zinc-blende AlAs [F-43m], Te on As's site next to interstitial H, charge 0, C3v symmetry, local vibrational mode: the highest of 2, mainly a stretch of Al-H; PBEsol at r2SCAN's lattice; harmonic frequency calculated in the 64-atom host supercell with one k-point: 1433 1/cm
pristine Rh(111), surface Rh atom (bonded to 9 Rh, and to 2 C of the adsorbate; 0.2 Å above the adsorbate-free surface's top heavy atom; one of 2 alike) beside reacted RuCp2 (split into C5H5Ru (on Rh) and C5H5 (on Rh)), coverage 1.01 per nm²; RPBE ΔSCF on r2SCAN+rVV10 geometries (remark: its lab check passed, but had no case like this; other products may be lower); Rh 3d5/2 BE (vs. EF, one-point calibration to experiment): 307.20 eV; binding energy offset of the rhodium 3d5/2 photoemission peak from the substrate's own peak: -0.02 eV
regular Si-Si bond with added 2 H near the interface of SiO2 on Si0.5Ge0.5(001) strained to Si, 1.6 Å into the Si0.5Ge0.5 from interface 1; r²SCAN (remark: one site in one model; includes a wider rearrangement of the stack; its depth differs with its charge; not checked against measurements); ΔE(passivation) with H2 molecules as the source or sink of atoms, for εF at midgap in Si0.5Ge0.5 (negative values exothermic): 0.12 eV
CuCl(110), reaction Cu* + Cl* + 2 SMe2(g) → Cu vacancy + CuCl(SMe2)2(g) at a top Cu atom (originally bonded to 3 Cl), 1.60 nm² cell; ωB97M-V//r2SCAN+rVV10 (remark: not checked against measurements; the whole slab distorted, so it may not be the real surface); ΔE_overall per atom removed: 0.50 eV